DFT results

Compound & Functional & Remark & Result \\
\hline
*RuO$_3$(OH) → *RuO$_4$ + *H over Ru(10$\bar{1}$1) & harmonic transition-state theory on optB88-vdW//rev-vdW-DF2 & the same calculation in rev-vdW-DF2 missed its lab check on barriers; the barrier may be far too high, as the path may not begin at the reactant's lowest pose & log10 of the backward rate constant in site⁻¹ s⁻¹ at 300 °C and unit coverages 0.1 \\
the reaction cyclo[CH(CH2CH3)CH2CH2CH2CH2]* → cyclo[C(CH2CH3)CH2CH2CH2CH2]* + H* on Al-terminated NiAl(100) & harmonic transition-state theory on RPBE//rev-vdW-DF2 & further bonds break past the saddle & log10 of the backward rate constant in site⁻¹ s⁻¹ at 300 °C and unit coverages 2.5; log10 of the reactive sticking coefficient at 300 °C -16.1 \\